DFT results

Within HSEsol, TiSc16Ca7Se32 (space group C2/m, #12) (remark: the magnetic order is undecided) is found to have a net magnetic moment of 0.04 μB/atom.